1. CeNiPb [P63/mmc]: r2SCAN meta-GGA bulk modulus 81 GPa